Computed values

| formula | space group | system | functional | remark | result |
|---|---|---|---|---|---|
| copper interstitial in amorphous Ge2As3Se5 | - | total cell charge -1, mean over cells of the lowest-energy site | r²SCAN | this method missed its lab check; a learned potential made the glass; the guest binds to a flaw of the glass in some cells | distance from Cu to its nearest neighbor 2.38 Å |
| antipolar orthorhombic Pbca ZrO2 | - | -1% biaxial strain relative to the polar phase's (111) plane, lowest-energy orientation for this phase | HSE06 on r²SCAN+rVV10 geometries | not checked against measurements | relative energy with respect to the ferroelectric Pca2_1 film -10.8 meV per formula unit |
| the gas-phase reaction HfCpCl3 + SiH(NH2)3 → HfHCl3 + Si(NH2)3(cyclo[CHCHCHCHCH]) | - | second reactant: a molecular model of a hydride on nitride; surface modeled: silicon nitride | PBE0-D3(BJ)//ωB97X-D3(BJ) | not checked against measurements; the saddle lies below the separated products; another of the model's groups binds in the highest saddle, which may lie too low | enthalpy barrier at 298 K with respect to the free reactants on the singlet potential energy surface 114.3 kJ/mol |
| single Hf adatom on free-standing pristine graphene | - | - | RPBE on r²SCAN+rVV10 geometries | not checked against measurements | barrier to cross the sheet from its landing position 5.88 eV |
| hexagonal AgYSi | P-62m | DFT-r2SCAN optimised crystal structure | r²SCAN + Boltzmann transport with a constant relaxation time | this method missed its lab check on Hall coefficients for a constant mean free path; so anisotropic that a polycrystal's value can lie far from the mean | low-field ordinary Hall constant at 295 K for a field applied along the a direction (positive if hole-like) -53.8 ×10⁻¹⁰ m³/C; ordinary part of the weak-field Hall coefficient at 295 K for H//c (RH < 0 if electron-like) 83.3 ×10⁻¹⁰ m³/C; direction-averaged ordinary low-field Hall coefficient RH at 295 K (negative for electrons) -8.08 ×10⁻¹⁰ m³/C |
| (0001) face of 4H-SiC with a single OH on every outermost silicon | - | MoCl5 adsorbed, 0.98 nm² of surface per supercell | r²SCAN+rVV10 | on the hexagonally stacked one of this polytype's two terraces | supercell dipole moment change due to adsorption, positive when the positive end points to the vacuum 0.28 e Å; zero-point correction to the adsorption energy, ΔE_ZPE 0.02 eV; entropy of adsorption in the harmonic approximation at 250 °C and 1 bar -170 J/(mol K) |
| monoclinic HZO | Pc | oxygen–hafnium divacancy, polar orthorhombic phase, Hf and Zr in alternate (001) planes, charge -3, spin 1/2, on the O site with 2 Hf and 1 Zr at a mean 2.11 Å, about C1 symmetry, nucleus: O with 2 Hf at 2.05 to 2.25 Å and 2 Zr at 2.15 to 2.27 Å, 5.44 Å from the atom with the most spin | PBEsol on HSE06 geometries | - | isotropic hyperfine interaction with the oxygen-17 nucleus -11.6 MHz; axial component of the ¹⁷O hyperfine tensor, (A∥ − A_iso)/2 -1.43 MHz; ¹⁷O nuclear quadrupole coupling e²Qq/h -1.04 MHz; Voronoi atomic spin population ρ 0.011 electrons |
| one Ne atom on free-standing graphene with a 21.8° tilt boundary of pentagons and heptagons | - | - | RPBE-D3(0) on r²SCAN+rVV10 geometries | r2SCAN+rVV10 missed its lab check on the few such cases measured | energy of the physisorbed state relative to the separated adsorbate and surface -0.031 eV |